Computed values

crystal	case	theory	shortest O-Ir contact [Å]	oxygen solute charge by Bader partitioning [e]	grain boundary expansion relative to the clean boundary, measured along the boundary normal [Å]
oxygen-containing Σ = 3 (111)[11̄0] symmetrical tilt (coherent twin) boundary in face-centred cubic Ir	substituting for Ir, 1.3 solute atoms per nm²	r²SCAN	1.98	-0.85	-0.01